{"compound": "C₄H₇GaO₈", "space_group": "Ibam", "method": "r2SCAN+rVV10", "electron effective mass m_n* (density of states) [m0]": 5.5, "effective density of states in the conduction band at 300 K [cm⁻³]": 3.2e+20, "energy separation between the two lowest conduction bands [eV]": 0.01, "effective mass of a hole (m*_h) [m0]": 4.7, "m*_DOS,h [m0]": 4.1, "valence-band effective DOS at 300 K [cm⁻³]": 2.1e+20}
{"compound": "Sr2AgO3", "space_group": "Immm", "method": "r2SCAN meta-GGA", "cell volume per atom [Å³/atom]": 15.7}
{"compound": "BaMn₃O₂₄Sr₇Ti₅", "space_group": "Cm", "method": "r2SCAN+U", "average Ba Bader charge [e]": 1.56, "average Sr Bader charge [e]": 1.63, "average Mn Bader charge [e]": 2.02, "average Ti Bader charge [e]": 2.37, "average O Bader charge [e]": -1.29}
{"compound": "Ca2In6Sn", "space_group": "P-3m1", "method": "r2SCAN meta-GGA", "remark": "elastically unstable", "C11 [GPa]": 53.6, "C12 [GPa]": 44.1, "C13 [GPa]": 33.1, "C33 [GPa]": 66.4, "C44 [GPa]": 8.7, "C14 [GPa]": -7.0}
{"compound": "AuCaLaZn", "space_group": "F4̄3m", "method": "r2SCAN meta-GGA", "electronic density of states N(E_F) with SO coupling [per eV per atom]": 0.60}
{"compound": "Mo₅PtV₆", "space_group": "Immm", "method": "r2SCAN meta-GGA", "vanadium 3d occupation number per atom": 3.8, "vanadium 3d band centre (filled states only, Fermi level at zero) [eV]": -1.93, "molybdenum 4d occupation number per atom": 5.4, "molybdenum 4d band centre (filled states only, Fermi level at zero) [eV]": -2.35, "platinum 5d occupation number per atom": 8.8, "platinum 5d band centre (filled states only, Fermi level at zero) [eV]": -4.68}
{"compound": "Ag₂AsBiTe₄", "space_group": "P2/m", "method": "r2SCAN+rVV10", "reflectance at 450 nm [%]": 78, "reflectance at 550 nm [%]": 76, "reflectance at 633 nm [%]": 74, "reflectance at 650 nm [%]": 73}
{"compound": "CdGa2Se2S2", "space_group": "C2", "method": "r2SCAN+rVV10", "hole mass 5° off [101̄] [m0]": 0.60, "m_h* (∥ b) [m0]": 0.96, "hole mass 21° off [101] [m0]": 1.4}
{"compound": "C16H20CoMo6N6O22", "space_group": "P-1", "method": "r2SCAN+rVV10", "remark": "Some of its fitted couplings may be false, so none of these values can be relied on", "mean Co spin magnetic moment including the spin polarization it induces [μB]": 3}
{"compound": "Ni₂SnSr", "space_group": "Pmma", "method": "r2SCAN meta-GGA", "bandgap calculated with spin–orbit coupling (SOC) [eV]": 0.00}
{"compound": "CaIrNb", "space_group": "P4/nmm", "method": "r2SCAN meta-GGA", "plasma frequency ω_p [eV]": 4.01, "root mean square (RMS) electron velocity on the Fermi surface [×10⁵ m/s]": 4.62, "ρ·λ [×10⁻¹⁶ Ω m²]": 14.6, "lowest plasma frequency ω_p [eV]": 1.95, "largest principal value of ω_p [eV]": 4.72, "figure of merit ρλ along the optimal transport axis [×10⁻¹⁶ Ω m²]": 10.5}
{"compound": "InO₄RhZn", "space_group": "Imma", "method": "r2SCAN meta-GGA", "principal component of the electric field gradient at the zinc site [×10²¹ V/m²]": -1.43, "EFG asymmetry parameter η at the Zn site": 0.27, "Zn quadrupolar coupling magnitude [MHz]": 4.21, "highest-frequency Zn NQR line [MHz]": 1.24, "principal component of the electric field gradient at the indium site [×10²¹ V/m²]": 3.78, "EFG asymmetry parameter η at the In site": 0.67}